Crystal  System  Method  Remark  IR intensity per cell with the field normal to the surface [km/mol]
(101)-oriented alpha-cristobalite SiO₂ with 4.9 Q3 Si-OH surface sites per nm²  band of the O-H stretch of weakly hydrogen-bonded OH bonded to Si (the lower in wavenumber of 2 such; one mode per cell) at the reacting site before the step O-H* + InMe3 → O-InMe2* + CH4, cell area 1.6 nm²  DFT-PBEsol  not checked against measurements  15